According to rev-vdW-DF2, CH₃CHCH₂(ads) on Si-terminated TiSi₂(111), C54 phase (remark: this method missed its lab check on binding energies) has an adsorption Gibbs free energy ΔG_ads(T, p) at T = 200 °C and p = 10 Pa, harmonic approximation of 0.60 eV, an adsorption Gibbs free energy ΔG_ads(T, p) at T = 300 °C and p = 10 Pa, harmonic approximation of 0.88 eV and an adsorption Gibbs free energy ΔG_ads(T, p) at T = 400 °C and p = 10 Pa, harmonic approximation of 1.16 eV.
At the r2SCAN+rVV10//rev-vdW-DF2 level, CH₃CHO on Ir(211) (remark: the same calculation in rev-vdW-DF2 missed its lab check on binding energies) shows an adsorption Gibbs free energy ΔG_ads(T, p) at T = 200 °C and p = 10 Pa, harmonic approximation of -0.60 eV, an adsorption Gibbs free energy ΔG_ads(T, p) at T = 300 °C and p = 10 Pa, harmonic approximation of -0.33 eV and an adsorption Gibbs free energy ΔG_ads(T, p) at T = 400 °C and p = 10 Pa, harmonic approximation of -0.06 eV.
At the optB88-vdW//rev-vdW-DF2 level, adsorbed cyclo-CH₂CH₂CH₂CH₂CHCH on the (321) surface of molybdenum (remark: the same calculation in rev-vdW-DF2 missed its lab check on binding energies) shows an adsorption Gibbs free energy ΔG_ads(T, p) at T = 200 °C and p = 10 Pa, harmonic approximation of -0.56 eV, an adsorption Gibbs free energy ΔG_ads(T, p) at T = 300 °C and p = 10 Pa, harmonic approximation of -0.29 eV and an adsorption Gibbs free energy ΔG_ads(T, p) at T = 400 °C and p = 10 Pa, harmonic approximation of -0.02 eV.
According to rev-vdW-DF2, SiH₃CH₃ on Si-terminated MnP-type RhSi(011), axes b < a < c (remark: this method missed its lab check on binding energies) has an adsorption Gibbs free energy ΔG_ads(T, p) at T = 200 °C and p = 10 Pa, harmonic approximation of 0.63 eV, an adsorption Gibbs free energy ΔG_ads(T, p) at T = 300 °C and p = 10 Pa, harmonic approximation of 0.85 eV and an adsorption Gibbs free energy ΔG_ads(T, p) at T = 400 °C and p = 10 Pa, harmonic approximation of 1.08 eV.
According to rev-vdW-DF2, NO on Ru(10-11) (remark: this method missed its lab check on binding energies) has an adsorption Gibbs free energy ΔG_ads(T, p) at T = 200 °C and p = 10 Pa, harmonic approximation of -1.79 eV, an adsorption Gibbs free energy ΔG_ads(T, p) at T = 300 °C and p = 10 Pa, harmonic approximation of -1.52 eV and an adsorption Gibbs free energy ΔG_ads(T, p) at T = 400 °C and p = 10 Pa, harmonic approximation of -1.26 eV.
According to optB88-vdW//rev-vdW-DF2, AlClI₂ on Al/Rh-terminated RhAl(110) (remark: the same calculation in rev-vdW-DF2 missed its lab check on binding energies; a pose with a barely broken bond is lower; some starts fell apart, so it may be short-lived) has an adsorption Gibbs free energy ΔG_ads(T, p) at T = 200 °C and p = 10 Pa, harmonic approximation of -1.19 eV, an adsorption Gibbs free energy ΔG_ads(T, p) at T = 300 °C and p = 10 Pa, harmonic approximation of -0.92 eV and an adsorption Gibbs free energy ΔG_ads(T, p) at T = 400 °C and p = 10 Pa, harmonic approximation of -0.66 eV.
At the RPBE//rev-vdW-DF2 level, MeCpH adsorbed on Rh(111) (MeCpH: 1-methylcyclopentadiene) (remark: the same calculation in rev-vdW-DF2 missed its lab check on binding energies) shows an adsorption Gibbs free energy ΔG_ads(T, p) at T = 200 °C and p = 10 Pa, harmonic approximation of 0.75 eV, an adsorption Gibbs free energy ΔG_ads(T, p) at T = 300 °C and p = 10 Pa, harmonic approximation of 1.04 eV and an adsorption Gibbs free energy ΔG_ads(T, p) at T = 400 °C and p = 10 Pa, harmonic approximation of 1.33 eV.
According to rev-vdW-DF2, SiF4 adsorbed on Ni/Si-terminated NiSi(111) (remark: this method missed its lab check on binding energies) has an adsorption Gibbs free energy ΔG_ads(T, p) at T = 200 °C and p = 10 Pa, harmonic approximation of 0.85 eV, an adsorption Gibbs free energy ΔG_ads(T, p) at T = 300 °C and p = 10 Pa, harmonic approximation of 1.06 eV and an adsorption Gibbs free energy ΔG_ads(T, p) at T = 400 °C and p = 10 Pa, harmonic approximation of 1.27 eV.
According to optB88-vdW//rev-vdW-DF2, SiCl₃OH/t-MoSi₂(112) (Si-terminated) (remark: the same calculation in rev-vdW-DF2 missed its lab check on binding energies) has an adsorption Gibbs free energy ΔG_ads(T, p) at T = 200 °C and p = 10 Pa, harmonic approximation of 0.64 eV, an adsorption Gibbs free energy ΔG_ads(T, p) at T = 300 °C and p = 10 Pa, harmonic approximation of 0.90 eV and an adsorption Gibbs free energy ΔG_ads(T, p) at T = 400 °C and p = 10 Pa, harmonic approximation of 1.15 eV.
At the rev-vdW-DF2 level, adsorbed Si₂Cl₆ on the Si-terminated (011) facet of PtSi (axes chosen so that b < a < c) (remark: this method missed its lab check on binding energies) shows an adsorption Gibbs free energy ΔG_ads(T, p) at T = 200 °C and p = 10 Pa, harmonic approximation of 0.79 eV, an adsorption Gibbs free energy ΔG_ads(T, p) at T = 300 °C and p = 10 Pa, harmonic approximation of 1.05 eV and an adsorption Gibbs free energy ΔG_ads(T, p) at T = 400 °C and p = 10 Pa, harmonic approximation of 1.30 eV.
At the r2SCAN+rVV10//rev-vdW-DF2 level, SiClF₃ on Si/Ti-terminated Ti₅Si₃(0001) (remark: the same calculation in rev-vdW-DF2 missed its lab check on binding energies; run without spin, with rev-vdW-DF2's change with spin added; the program warned about an electronic state; some starts fell apart, so it may be short-lived) shows an adsorption Gibbs free energy ΔG_ads(T, p) at T = 200 °C and p = 10 Pa, harmonic approximation of -0.69 eV, an adsorption Gibbs free energy ΔG_ads(T, p) at T = 300 °C and p = 10 Pa, harmonic approximation of -0.43 eV and an adsorption Gibbs free energy ΔG_ads(T, p) at T = 400 °C and p = 10 Pa, harmonic approximation of -0.17 eV.
According to rev-vdW-DF2, SiHCl₃ on Co/Si-terminated CoSi₂(110) (remark: this method missed its lab check on binding energies; some starts fell apart, so it may be short-lived) has an adsorption Gibbs free energy ΔG_ads(T, p) at T = 200 °C and p = 10 Pa, harmonic approximation of 0.77 eV, an adsorption Gibbs free energy ΔG_ads(T, p) at T = 300 °C and p = 10 Pa, harmonic approximation of 1.01 eV and an adsorption Gibbs free energy ΔG_ads(T, p) at T = 400 °C and p = 10 Pa, harmonic approximation of 1.25 eV.
According to RPBE//rev-vdW-DF2, Ni(CO)4 adsorbed on Ni(111) (remark: the same calculation in rev-vdW-DF2 missed its lab check on binding energies; some starts fell apart, so it may be short-lived) has an adsorption Gibbs free energy ΔG_ads(T, p) at T = 200 °C and p = 10 Pa, harmonic approximation of 0.16 eV, an adsorption Gibbs free energy ΔG_ads(T, p) at T = 300 °C and p = 10 Pa, harmonic approximation of 0.43 eV and an adsorption Gibbs free energy ΔG_ads(T, p) at T = 400 °C and p = 10 Pa, harmonic approximation of 0.69 eV.
At the rev-vdW-DF2 level, adsorbed MoOBr on Si-terminated Mo₃Si(110) (remark: this method missed its lab check on binding energies) shows an adsorption Gibbs free energy ΔG_ads(T, p) at T = 200 °C and p = 10 Pa, harmonic approximation of -3.80 eV, an adsorption Gibbs free energy ΔG_ads(T, p) at T = 300 °C and p = 10 Pa, harmonic approximation of -3.50 eV and an adsorption Gibbs free energy ΔG_ads(T, p) at T = 400 °C and p = 10 Pa, harmonic approximation of -3.21 eV.
According to rev-vdW-DF2, adsorbed Si₂Cl₆ on the Si-terminated (011) facet of IrSi (axes chosen so that b < a < c) (remark: this method missed its lab check on binding energies) has an adsorption Gibbs free energy ΔG_ads(T, p) at T = 200 °C and p = 10 Pa, harmonic approximation of 0.74 eV, an adsorption Gibbs free energy ΔG_ads(T, p) at T = 300 °C and p = 10 Pa, harmonic approximation of 1.00 eV and an adsorption Gibbs free energy ΔG_ads(T, p) at T = 400 °C and p = 10 Pa, harmonic approximation of 1.25 eV.
At the rev-vdW-DF2 level, CH₃CCH on W(110) (remark: this method missed its lab check on binding energies) shows an adsorption Gibbs free energy ΔG_ads(T, p) at T = 200 °C and p = 10 Pa, harmonic approximation of -3.09 eV, an adsorption Gibbs free energy ΔG_ads(T, p) at T = 300 °C and p = 10 Pa, harmonic approximation of -2.82 eV and an adsorption Gibbs free energy ΔG_ads(T, p) at T = 400 °C and p = 10 Pa, harmonic approximation of -2.55 eV.
According to rev-vdW-DF2, adsorbed AlH(CH₃)I on Al-terminated θ-CuAl₂(001) (remark: this method missed its lab check on binding energies) has an adsorption Gibbs free energy ΔG_ads(T, p) at T = 200 °C and p = 10 Pa, harmonic approximation of -0.52 eV, an adsorption Gibbs free energy ΔG_ads(T, p) at T = 300 °C and p = 10 Pa, harmonic approximation of -0.25 eV and an adsorption Gibbs free energy ΔG_ads(T, p) at T = 400 °C and p = 10 Pa, harmonic approximation of 0.01 eV.